Computed values

Calculations on the (1 0 0) face of Mg$_6$CuZn [I4/mmm, No. 139] (4.4 Å thick layer) with GGA-PBEsol yield a density of electronic states g(E) within roughly 0.2 eV on either side of the Fermi level of 0.491 states/eV per atom.
With HSE06 hybrid DFT, we obtain for the (11-20) face of CaNiSi$_2$ [P6$_3$/mmc, No. 194] (5.8 Å thick layer) (remark: doubtful) a density of electronic states g(E) within roughly 0.2 eV on either side of the Fermi level of 0.372 states/eV per atom.
With r2SCAN meta-GGA, we obtain for the (0 0 1) face of K$_2$IrBr$_6$ [C2/m, No. 12] (11.9 Å thick layer) a density of electronic states g(E) within roughly 0.2 eV on either side of the Fermi level of 0.466 states/eV per atom, a spin polarization P close to the Fermi level of -86.18 % and a largest atomic spin magnetic moment of 0.584 μB.
With DFT-LDA, we obtain for PdAu2Zn6 [C2/m] a density of electronic states g(E) within roughly 0.2 eV on either side of the Fermi level of 0.202 states/eV per atom.
Calculations on the (1 1 0) face of Sc$_3$BC$_3$ [P4/mmm, No. 123] (11.7 Å thick layer) with MGGAC yield a density of electronic states g(E) within roughly 0.2 eV on either side of the Fermi level of 0.136 states/eV per atom.
With WC, we obtain for a (001)-oriented slab of ScNbGe (approximately 7 Å thick, indexed in the ordered unit cell, with As on the outermost Sc sites) a density of electronic states g(E) within roughly 0.2 eV on either side of the Fermi level of 0.321 states/eV per atom.
Calculations on TiRhCu2 [I4/mmm] with rVV10 yield a density of electronic states g(E) within roughly 0.2 eV on either side of the Fermi level of 0.418 states/eV per atom and an average Fermi velocity of 3.847 10⁵ m/s.
With AM05, we obtain for SrPd$_2$Si$_2$ [I4/mmm, No. 139] a density of electronic states g(E) within roughly 0.2 eV on either side of the Fermi level of 0.569 states/eV per atom.